| Crystal | Case | Method | Remark | Energy change on moving the solute from its most stable bulk Ru site to the most stable segregation site (negative if bound) [eV] |
|---|---|---|---|---|
| Mo-doped (11-22)[1-100] symmetric tilt grain boundary in hcp Ru | 1.06 solute atoms/nm² | GGA-PBEsol | the same calculation in r2SCAN missed its lab check | -0.17 |